Computed values

CO adsorbed on GaN(0001), with three F for every four top Ga atoms, coverage 0.95 per nm², intact / r²SCAN+rVV10 (remark: the slab has an unscreened polarization field) / shortest bond from adsorbate C to surface Ga 2.12 Å / largest change in C–O bond distance upon adsorption -0.010 Å